DFT results

GGA-PBE gives trigonal La2MnH7 (No. 156) a formation energy from the elements of -0.42 eV/atom.
r²SCAN gives Na5N8 (I4/mmm) a net magnetic moment μ of 0.00 μB per atom.
r²SCAN predicts that monoclinic LaTaO4 (No. 13) has a bulk modulus K of 146 GPa.
HSE predicts that monoclinic CsYW2O8 (No. 13) has a net magnetic moment μ of 0.00 μB per atom.